DFT results

HfSn<sub>2</sub>SSe<sub>5</sub>, nanosheet, in-plane ε<sub>xx</sub> = ε<sub>yy</sub> = +0.75%
functional: MACE-MPA-0 (machine-learned potential)
strain energy E<sub>s</sub>: 1.076 meV/atom
mean normal membrane stress (tension positive): 0.527 N/m